[vdW-DF-cx] L10 FePt (P4/mmm), on the lattice of RuPt (remark: without LO-TO splitting): highest optical phonon frequency at Γ = 177 cm^-1